Simulation summary

DFT-r2SCAN predicts that the (Ti<sub>In</sub> + V<sub>In</sub>) complex in cubic In<sub>2</sub>O<sub>3</sub> (6-fold O-coordinated In site (mean distance 2.18 Å) and 6-fold O-coordinated In site (mean distance 2.19 Å), total magnetic moment 2 μB for q = +2 and 1 μB for q = +1) (remark: the same atoms are lower as another defect; one charge would lose its carrier to a band; such energies were too low in their lab check) has a vertical emission energy if radiative (electron capture at charge +2) of 1.07 eV.